Sr2CaTi3O9 (Pm) | r²SCAN | energy above hull: 11 meV/atom | cohesive energy: 6.46 eV/atom | density: 4.75 g/cm³
hexagonal Ba₃Ru(CN)₃ (P6₃/m) | r²SCAN | wavelength (dip in reflectance): 720 nm | reflectance (dip in reflectance): 22 %
TaVW2 (F-43m) | r²SCAN | colour CIELAB (L*): 78 | colour CIELAB (a*): -1 | colour CIELAB (b*): 0.00 | colour CIELAB (C*): 1
tetragonal Ba₂AgZn₃Ge₄ (P4̄m2) | r²SCAN | shear modulus: 36.2 GPa | Young's modulus: 90.6 GPa | Poisson ratio: 0.25 | density: 6.56 g/cm³ | hydrostatic bulk modulus: 60.9 GPa | universal anisotropy index: 0.29
tetragonal FeRu₂Ir₉ (P4/mmm) | r²SCAN | shear modulus: 220 GPa | Young's modulus: 544 GPa | Poisson ratio: 0.24 | density: 19.7 g/cm³ | hydrostatic bulk modulus: 345 GPa | universal anisotropy index: 0.22
monoclinic CsLiCeTe₃ (P2₁/m) | r2SCAN+rVV10 | mean Bader basin volume (Cs): 40.3 Å³ | mean Bader basin volume (Li): 4.0 Å³ | mean Bader basin volume (Ce): 21.4 Å³ | mean Bader basin volume (Te): 52.1 Å³
tetragonal Hf₃Co₂Ru (P4/mmm) | r²SCAN | states at the Fermi level: 0.36 per eV per atom
monoclinic Na₃Cd₂FeO₆ (C2/m) | r2SCAN+U | mean spins with what they induce (Fe): 3 μB
tetragonal ordered Sr₀.₅Ca₀.₅Se (P4/nmm) | r2SCAN+rVV10 | bulk modulus: 50 GPa
Mg8NiCu2 (C2/m) | r²SCAN | plasma frequency: 5.96 eV | rms Fermi velocity: 8.33 ×10⁵ m/s | resistivity times mean free path: 12.1 ×10⁻¹⁶ Ω m² | lowest plasma frequency: 5.20 eV | highest plasma frequency: 6.34 eV | resistivity times mean free path along best axis: 11.0 ×10⁻¹⁶ Ω m²
monoclinic NaPr₂OsO₆ (P2₁/c) | r²SCAN | Curie Weiss temperature without 4f moments: -75 K
rhombohedral ZnMnCr₂O₆ (R3) | r2SCAN+U | Curie temperature: 112 K | mean field temperature: 151 K | Curie Weiss temperature: 149 K | magnon bandwidth: 46 meV | spin wave stiffness: 48 meV Å² | exchange stiffness: 1.8 pJ/m
tetragonal KPaOS₂ (P4/mmm) | r²SCAN | electrons per atom (filled shells, K 3p): 6.0 | band centre from the valence band top (filled shells, K 3p): -12.99 eV | electrons per atom (filled shells, Pa 6d): 2.3 | band centre from the valence band top (filled shells, Pa 6d): -4.19 eV | electrons per atom (filled shells, Pa 5f): 1.6 | band centre from the valence band top (filled shells, Pa 5f): -2.32 eV
Sr2PtScO6 (Fm-3m) | r²SCAN | unscreened plasma energy of free electrons: 2.12 eV | lowest plasmon: 1.03 eV | width of clear window above plasmon: 2.61 eV | sunlight absorbed by an opaque piece: 81 % | daylight through a 10 nm film: 89 % | mean interband ε2 from 800 to 2500 nm: 0.31
orthorhombic SrCaCuGe₃ (Fmmm) | r²SCAN | shear modulus: 45.6 GPa | Young's modulus: 109 GPa | Poisson ratio: 0.20 | density: 4.99 g/cm³ | hydrostatic bulk modulus: 58.3 GPa | universal anisotropy index: 0.58
SrCrVO5 (C2/c) | HSE06 | theoretical band gap: 2.2 eV